{"compound": "monoclinic HfZrO", "space_group": "No. 14", "system": "substitutional Nb on the Zr site, 1-in-8 replacement", "method": "PBEsol", "density of states within about 0.4 eV of the Fermi level [states/eV per atom]": 0.396}
{"compound": "(11-20) trigonal BeCdSSe surface", "space_group": "No. 156", "system": "slab thickness = 5.7 Å", "method": "HSE06", "electron affinity [eV]": 3.29}
{"compound": "hexagonal MoAl5", "space_group": "No. 182", "system": "substitutional In on the Mo site, 1-in-8 replacement", "method": "SG4", "density of states within about 0.4 eV of the Fermi level [states/eV per atom]": 0.293}
{"compound": "LaAuCu2", "system": "(11-20) slab, film thickness ~9 Å, plane indexed on the ordered lattice, Pt replacing the outermost Au atoms", "method": "HSE06", "calculated band gap [eV]": 0.00}